r2SCAN+rVV10 run on hexagonal NiSb(10-11) on top of tetragonal PbTiO3(100) (remark: this method failed a lab check: work of separation) finished: work of separation = 1.43 J/m²
HSE06 with r2SCAN's spin-orbit shift run on BiOI on HfNCl finished: theoretical lower sheet's gap = 3.373 eV, theoretical upper sheet's gap = 2.015 eV
r2SCAN+rVV10 with HSE06 band edges run on tetragonal CdSnP2(100)/cubic CuBr(100) heterostructure, fit 2 (remark: not checked against measurements) finished: valence offset (film less substrate) = 0.67 eV, conduction offset (film less substrate) = -0.32 eV
r2SCAN+rVV10 with HSE06 band edges run on rhombohedral RbSmS2(10-14)/SnSe(100) (Pnma) heterostructure (remark: 4f levels left out) finished: valence offset (film less substrate) = -1.33 eV, conduction offset (film less substrate) = 0.78 eV
HSE06 run on tellurium occupying germanium or silicon sites at the interface of silicon grown on (001)-oriented Si0.75Ge0.25, incorporated dose: 1.66x10^14 at/cm2 (remark: the alloy is an ordered stand-in) finished: segregation energy (from the interior of Si0.75Ge0.25) = -0.07 eV, segregation energy (from the interior of Si) = -0.01 eV, partition energy (inside Si less inside Si0.75Ge0.25) = -0.06 eV
r2SCAN run on largely disordered La3Lu on amorphous ZrO2 with 4.5 O/nm² between them (remark: a learned potential made the glass; this method failed its lab check) finished: effective work function = 3.258 eV
r2SCAN run on LaPt5/GaN(10-10) interface finished: interface energy = 1.09 J/m²
r2SCAN with HSE06 band edges run on PdCu3 on β-Ga2O3(001) (remark: this method failed its lab check) finished: electron barrier = 1.50 eV, hole barrier = 2.68 eV
r2SCAN+rVV10 run on tetragonal MgF2(110) on top of monoclinic SrGeO3(10-1) finished: work of separation = 0.76 J/m², shortest distance across = 1.96 Å, interface dipole = 0.65 eV
r2SCAN+rVV10 run on rhombohedral As(0001) on top of orthorhombic Pd2B(010) finished: work of separation = 1.25 J/m², shortest distance across = 2.42 Å, contact potential = -0.21 eV
r2SCAN+rVV10 run on Pbcn Mo2C(010) on Im-3m Ta(110) finished: work of separation = 5.14 J/m², shortest distance across = 2.11 Å, contact potential = -0.54 eV
a dielectric-dependent hybrid+SOC run on SrxPb1−xZrO3 (x = 0.5)/PbHfO3 heterojunction on a (001) PbHfO3 substrate finished: hole barrier from the first layer into the second = 0.046 eV, theoretical first layer's gap = 4.290 eV, theoretical second layer's gap = 3.484 eV